r²SCAN predicts that decohesion at a (0001) layer of tin atoms substituting for ruthenium in ruthenium (space group P6$_3$/mmc) (3.95 Sn per nm² or 1 per 4 primitive cells of the plane, neutral cell, cut between atomic planes 2.13 Å apart) (remark: not checked against measurements; r2SCAN probably overstates the clean faces' magnetism) has a change in the rigid work of separation per Sn atom (from the pure crystal's) of -1.96 eV, a peak traction (in rigid separation) of 33.0 GPa and a relative change in the peak traction (from the pure crystal's) of -16.8 %.